Calculated properties

We ran r²SCAN ΔSCF on r²SCAN+rVV10 geometries on a surface Si atom (bonded to Si and Ge, and to O of the adsorbate; 0.6 Å below the adsorbate-free surface's top heavy atom) beside reacted O3 (split into 3 × O (on Si)) on bare Si0.5Ge0.5(100), with buckled dimers (p(2×2)) (coverage 0.82 per nm²) (remark: one random arrangement of the alloy; other products may be lower) and found that its Si 2p3/2 BE shift from the substrate line (initial-state part only) is 1.00 eV.

We ran RPBE on r²SCAN+rVV10 geometries on a short-circuited W(110)/Hf0.5Zr0.5O2(001)/W(110) capacitor with a polar Pca2_1 film (8 cation planes thick, ordered alloy, bcc W strained to fit the film, single domain, polarization counted from cubic fluorite, with Ge in place of all the outermost cations at its top interface, at the top electrode) (remark: the same calculation in r2SCAN+rVV10 missed its lab check; an interface reacted; includes any change in the interface's bonding) and found that its Δφ_Bn on switching P from pointing toward the electrode to pointing away from it is 1.23 eV.

When the reaction Ta(CH3)3Cl2* → Ta(CH2)(CH3)2Cl2* + H* on Si-terminated TaSi2(10-12) precovered with 13.8 H per nm² (1.53 nm² of surface per periodic cell) is calculated with harmonic transition-state theory on optB88-vdW//rev-vdW-DF2 (remark: the same calculation in rev-vdW-DF2 missed its lab check on clean surfaces' barriers; the surface itself rearranges; may be too fast, as any rise to the separated fragments isn't counted), the base-10 logarithm of the forward reaction rate constant in s⁻¹ at 200 °C is -7.6, the base-10 logarithm of the forward reaction rate constant in s⁻¹ at 300 °C is -4.3, the base-10 logarithm of the forward reaction rate constant in s⁻¹ at 400 °C is -1.9 and the base-10 logarithm of the reaction probability per incident gas molecule at 300 °C, if not blocked by the layer is -15.7.

We ran PBEsol on a single Co adatom on Ta(110) with 0.25 ML Mn substituted into the top layer (remark: functionals disagree on its spin; the clean slab's structure differs between functionals; the added element's arrangement is assumed) and found that its nearest-neighbour distance to Ta at the saddle point for the most facile hop is 2.29 angstrom, its Δz from the clean surface's topmost atom, at the saddle point of the hop with the lowest activation energy is 1.73 angstrom, its Bader charge at the saddle point for the most favorable hop is -0.54 e and its adatom local spin magnetic moment, magnitude, by Hirshfeld analysis at the saddle of the minimum-barrier hop is 0.99 Bohr magnetons.

When a Hf-on-Si substitution paired with a F-on-O substitution in alpha-quartz silica (energetically preferred configuration in each charge state) is calculated with DD-r²SCAN (remark: not checked against measurements), the lowest diagonal component of the elastic dipole tensor in its principal axes, for charge state -1 and a Fermi level at the valence band edge (positive if it swells the crystal) is 2.0 eV, the middle of the three eigenvalues of the elastic dipole P, charge state q = -1, Fermi level pinned at the VBM, P > 0 for expansion is 5.3 eV and the largest principal value of the elastic dipole tensor in charge state -1 with the Fermi level at the VBM (positive for lattice expansion) is 14.0 eV.

We ran PBEsol on the band of the bend of CH bonded to two C and N (mixed with the rock of CH3 bonded to C; C-C stretch of CH3 bonded to C; the lower in wavenumber of 2 such; 2 modes per cell) at the reacting site after the step SiH3(NiPr2) → SiH3* + NiPr2* on bare Mo(110) (1.1 nm² cell) (remark: not checked against measurements; the product may have lower forms) and found that its IR intensity per cell with the field normal to the surface is 0.1 km/mol.

When a Cl atom (bonded to Ta; Cl-Ta 2.33 Å; one of 3 alike) of intact adsorbed TaCl5 on clean Ge(100)-p(2×2) surface with asymmetric dimers (areal coverage of 0.78 per square nanometer) is calculated with r²SCAN ΔSCF on r²SCAN+rVV10 geometries (remark: not checked against measurements; less sure, as electrons probably drifted into a level that the hole pulls down), the core-level Cl 2p3/2 binding-energy shift relative to Cl bonded to Ta in gaseous TaCl5, a mean over 5 such atoms is -2.18 eV and the final-state (screening) contribution to the Cl 2p3/2 binding-energy shift relative to Cl bonded to Ta in gaseous TaCl5, averaged over 5 such atoms is -1.84 eV.

We ran r²SCAN ΔSCF on HSE06 geometries on an N atom (bonded to 3 Ga at 1.90 to 1.92 Å and 1 Al at 2.06 Å; 3.3 Å from the defect's centre; 1.0 Å into the GaN from the interface at the N face (000-1) of GaN) at an N dangling bond (backed by three Ga) with S in place of the N (charge 0; 0.6 Å into the GaN from the interface at the N face (000-1) of GaN) in a stack of Al2SiO5 on GaN(0001) (remark: atoms' shifts narrowly missed their lab check; one small model of the interface) and found that its ΔE_B(N 1s) relative to the same atom in the defect-free system is -0.05 eV.

When F-43m BAs with [Mg_B] = 1.1×10²¹ cm⁻³ (3.12% of B sites) (without spin-orbit coupling, periodic arrangement of neutral dopant atoms, undoped bulk r2SCAN cell dimensions) is calculated with LAK on r²SCAN geometries (remark: the same calculation in HSE06 missed its lab check), the calculated shift in band-gap energy when the undoped host is given as many holes, balanced by a uniform negative background charge is 0.018 eV, the conductivity effective mass of the undoped host with an equal hole concentration in jellium is 0.358 m_0 and the unscreened plasma energy of the undoped host at the same hole concentration with a jellium background is 2.10 eV.

We ran HSE06 on r²SCAN geometries on an O atom (bonded to 2 In and 2 Zn; 3.37 Å from the defect) at an O vacancy holding two H (charge 0; as one H on metal and a hydroxyl; the missing O was bonded to 2 In and 1 Ga; nearest metals Ga at 1.9 Å, In at 2.3 Å, In at 2.5 Å, Zn at 3.2 Å and Zn at 3.8 Å) in amorphous In-Ga-Zn oxide (In:Ga:Zn = 5:1:6) (remark: such values missed their lab check; a learned potential made the glass; it may ionize in a larger cell) and found that its nuclear quadrupole coupling constant C_Q of ¹⁷O is 4.74 MHz.

We ran HSE06 on r²SCAN geometries on an O atom (bonded to 2 In and 2 Zn; 2.86 Å from the defect) at an O vacancy (charge 0; the missing O was bonded to 4 Zn; nearest metals Zn at 1.6 Å, Zn at 1.7 Å, Zn at 1.8 Å, Zn at 2.5 Å and In at 3.0 Å) in amorphous In-Zn oxide (In:Zn = 1:5) (remark: such values missed their lab check; a learned potential made the glass; it may ionize in a larger cell) and found that its nuclear quadrupole coupling constant C_Q of ¹⁷O is 2.88 MHz.

We ran HSE06 on r²SCAN+rVV10 geometries on zinc blende ZnO with Li on 8.33% of the cation sites and Al on 8.33% of the cation sites (stress-free, one quasi-random Zn40Li4Al4O48 cell) (remark: this method missed its lab check) and found that its calculated bandgap energy (counting any defect levels) is 2.6 eV.